| Formula | Case | Method | Remark | Result |
|---|---|---|---|---|
| the reaction CH3C(O)NCH2* → CH3C(O)NCH* + H* on Cu(111) | - | rev-vdW-DF2 | this method missed its lab check | intrinsic activation energy of the surface step, from the adsorbed reactant 1.30 eV; ETS − E(gas-phase reactant) -0.02 eV |
| CCHCHCCHCC* fragmentation step giving CHCHC* + CCHCC* on an Ru(10-15) slab | - | RPBE//rev-vdW-DF2 | - | intrinsic activation energy of the surface step, from the adsorbed reactant 1.24 eV |
| elementary step *BN → *B + *N on Mo(321) | - | optB88-vdW//rev-vdW-DF2 | the same calculation in rev-vdW-DF2 missed its lab check | intrinsic activation energy of the surface step, from the adsorbed reactant 1.57 eV |
| carbon-depositing step CH2C* → CH2* + C* on the (111) face of iridium | - | RPBE//rev-vdW-DF2 | further bonds break past the saddle | intrinsic activation energy of the surface step, from the adsorbed reactant 1.94 eV |
| the reaction cyclo[CH(SiCl2)CHCHCHCH]* → cyclo[CH(SiCl)CHCHCHCH]* + Cl* on Co/Si-terminated CoSi2(110) | - | rev-vdW-DF2 | this method missed its lab check | intrinsic activation energy of the surface step, from the adsorbed reactant 0.36 eV |
| reaction Al(CH3)2(Cp)* → Al(CH3)2* + (Cp)* on Al/Rh-terminated RhAl(110) | - | r2SCAN+rVV10//rev-vdW-DF2 | the same calculation in rev-vdW-DF2 missed its lab check; only an estimate, as no saddle converged | intrinsic activation energy of the surface step, from the adsorbed reactant 0.44 eV; ETS − E(gas-phase reactant) -2.39 eV |
| Ta(NH2)Br2* → Ta(NH2)Br* + Br* on the N-terminated ε-TaN(10-11) surface | - | optB88-vdW//rev-vdW-DF2 | the same calculation in rev-vdW-DF2 missed its lab check | intrinsic activation energy of the surface step, from the adsorbed reactant 0.09 eV |
| dissociation of adsorbed SiClF2 into SiClF* and F* on Si-terminated t-MoSi2(112) (tetragonal) | - | optB88-vdW//rev-vdW-DF2 | the same calculation in rev-vdW-DF2 missed its lab check; the saddle has no imaginary mode on a rigid slab | intrinsic activation energy of the surface step, from the adsorbed reactant 0.48 eV |
| CH3CH* decomposition to CH3* + CH* on an Si-terminated PtSi(011) slab with axes labelled so that b < a < c | - | r2SCAN+rVV10//rev-vdW-DF2 | the same calculation in rev-vdW-DF2 missed its lab check | intrinsic activation energy of the surface step, from the adsorbed reactant 2.36 eV |
| *CH2C → *CHC + *H on the Al/Ir-terminated IrAl(110) facet | - | rev-vdW-DF2 | this method missed its lab check | intrinsic activation energy of the surface step, from the adsorbed reactant 1.06 eV |
| reaction Ir(Me-amd)* → Ir* + Me-amd* on Si-terminated IrSi(011) (axes b < a < c) | Me-amd: N,N'-dimethylacetamidinate | r2SCAN+rVV10//rev-vdW-DF2 | the same calculation in rev-vdW-DF2 missed its lab check | intrinsic activation energy of the surface step, from the adsorbed reactant 1.00 eV |
| splitting of chemisorbed TiHCl3 into adsorbed TiCl3 and a hydrogen adatom on Al-terminated Al3Ti(110) | - | optB88-vdW//rev-vdW-DF2 | the same calculation in rev-vdW-DF2 missed its lab check | intrinsic activation energy of the surface step, from the adsorbed reactant 0.78 eV |
| iodine abstraction from adsorbed Al(N(CH3)2)2I by the aluminum-terminated (110) face of gamma-TiAl to leave Al(N(CH3)2)2 and I on the surface | - | r2SCAN+rVV10//rev-vdW-DF2 | the same calculation in rev-vdW-DF2 missed its lab check; the slab's lower magnetic state isn't used | intrinsic activation energy of the surface step, from the adsorbed reactant 0.27 eV; ETS − E(gas-phase reactant) -2.83 eV |
| the reaction SiF2I* → SiFI* + F* on Si-terminated MnP-type RhSi(011) (axes b < a < c) | - | rev-vdW-DF2 | this method missed its lab check | intrinsic activation energy of the surface step, from the adsorbed reactant 0.23 eV |
| reaction Hdmap* → dmap* + H* on Al/Ni-terminated NiAl(110) | Hdmap: 1-dimethylamino-2-propanol, dmap: 1-dimethylamino-2-propoxide | rev-vdW-DF2 | this method missed its lab check | intrinsic activation energy of the surface step, from the adsorbed reactant 0.32 eV; ETS − E(gas-phase reactant) -0.78 eV |
| elementary step CHCHC* → CHC* + CH* on Rh(111) at an I precoverage of 4.0 nm⁻² | surface cell area 1.01 nm² | optB88-vdW//rev-vdW-DF2 | the same calculation in rev-vdW-DF2 missed its lab check on clean surfaces' barriers | intrinsic activation energy of the surface step, from the adsorbed reactant 1.25 eV; reverse Ea relative to isolated adsorbed products 0.91 eV; ΔETS relative to the clean surface (gas-phase reference for both) 0.65 eV |
| surface step RuH2(PF3)3(ads) → RuH(PF3)3(ads) + H(ads) on CsCl-structured RuSi(110) with mixed Ru/Si termination | - | r2SCAN+rVV10//rev-vdW-DF2 | the same calculation in rev-vdW-DF2 missed its lab check | intrinsic activation energy of the surface step, from the adsorbed reactant 0.30 eV |
| fragmentation of adsorbed Al(C2H5)3Cl into Al(C2H5)2Cl and C2H5 adspecies on Al-terminated Al3Ta(110) | - | RPBE//rev-vdW-DF2 | only an estimate, as no saddle converged | intrinsic activation energy of the surface step, from the adsorbed reactant 0.42 eV |
| H loss from CH3NCH2* to give CH3NCH* and H* on the Si-terminated (210) facet of HfSi (axis convention b < c < a) | - | RPBE//rev-vdW-DF2 | - | intrinsic activation energy of the surface step, from the adsorbed reactant 0.65 eV; ETS − E(gas-phase reactant) 0.01 eV |
| dissociation of Al(CH3CH(CH2)CH3)3Cl* into Al(CH3CH(CH2)CH3)2Cl* and CH3CH(CH2)CH3* on Al/Co-terminated CoAl(110) | - | r2SCAN+rVV10//rev-vdW-DF2 | the same calculation in rev-vdW-DF2 missed its lab check; an earlier saddle may be higher; the slab's lower magnetic state isn't used | intrinsic activation energy of the surface step, from the adsorbed reactant 0.45 eV |
| the reaction (Cp)* → CHCHCHCHCH* on Ni/Si-terminated NiSi(010) (axes b < a < c) | - | RPBE//rev-vdW-DF2 | the barrier may be too low, as DFT didn't follow the whole path | intrinsic activation energy of the surface step, from the adsorbed reactant 1.32 eV |
| MoO(NH)(OH)* → MoO(H2O)N* on the Mo/N-terminated β-Mo2N(001) surface | - | rev-vdW-DF2 | this method missed its lab check | intrinsic activation energy of the surface step, from the adsorbed reactant 1.62 eV |
| dissociation of adsorbed WOCl4 into WOCl3* and Cl* on Si-terminated t-WSi2(112) (tetragonal) | - | optB88-vdW//rev-vdW-DF2 | the same calculation in rev-vdW-DF2 missed its lab check; the barrier may be too low, as DFT didn't follow the whole path; the saddle is mainly another motion than the bond's breaking | intrinsic activation energy of the surface step, from the adsorbed reactant 0.34 eV; ETS − E(gas-phase reactant) -2.07 eV |
| SiH3SiHSiH3* → SiH3SiH* + SiH3* on Ni-terminated δ-Ni2Si(100) (b < a < c) | - | r2SCAN+rVV10//rev-vdW-DF2 | the same calculation in rev-vdW-DF2 missed its lab check; a bond is so stretched that an adsorbate may be little more than its pieces; the barrier may be too low, as DFT didn't follow the whole path; only an estimate, as no saddle converged | intrinsic activation energy of the surface step, from the adsorbed reactant 0.43 eV |
| reaction Ni(acac)* → Ni(CH3C(O)CHC(CH2)O)* + H* on Si-terminated NiSi2(111) | acac: acetylacetonate | rev-vdW-DF2 | this method missed its lab check; the barrier may be far too high, as the path may not begin at the reactant's lowest pose | intrinsic activation energy of the surface step, from the adsorbed reactant 1.27 eV |
| *Ti(NH2)Cl → *Ti(NH)Cl + *H on the N/Ti-terminated TiN(100) facet | - | r2SCAN+rVV10//rev-vdW-DF2 | the same calculation in rev-vdW-DF2 missed its lab check; the barrier may be too low, as DFT didn't follow the whole path | intrinsic activation energy of the surface step, from the adsorbed reactant 0.85 eV |
| splitting of chemisorbed SiBr3Cl into adsorbed SiBr3 and a chlorine adatom on Si-terminated TaSi2(10-12) | - | rev-vdW-DF2 | this method missed its lab check; only an estimate, as no saddle converged | intrinsic activation energy of the surface step, from the adsorbed reactant 0.65 eV; ETS − E(gas-phase reactant) 0.14 eV |
| splitting of chemisorbed CH3OH into adsorbed CH2OH and a hydrogen adatom on Si-terminated Mo3Si(110) | - | rev-vdW-DF2 | this method missed its lab check; the barrier may be too low, as DFT didn't follow the whole path | intrinsic activation energy of the surface step, from the adsorbed reactant 1.32 eV; ETS − E(gas-phase reactant) 0.58 eV |
| the reaction Al(CH3CH(CH2)CH3)2(acac)* → Al(CH3CH(CH2)CH3)(acac)* + CH3CH(CH2)CH3* on Al-terminated θ-CuAl2(001) | acac: acetylacetonate | r2SCAN+rVV10//rev-vdW-DF2 | the same calculation in rev-vdW-DF2 missed its lab check; the saddle has no imaginary mode on a rigid slab | intrinsic activation energy of the surface step, from the adsorbed reactant 0.44 eV; ETS − E(gas-phase reactant) -1.60 eV |
| SiH2N(CH3)2* dissociation into SiHN(CH3)2* and H* on the Si-terminated C49-TiSi2(021) surface (a < c < b) | - | r2SCAN+rVV10//rev-vdW-DF2 | the same calculation in rev-vdW-DF2 missed its lab check | intrinsic activation energy of the surface step, from the adsorbed reactant 0.27 eV |